First-principles data

Calculations on CuH4WNTe4 [I-4] with rev-vdW-DF2 (remark: doubtful) yield an electron effective mass m* of 0.75 m_e.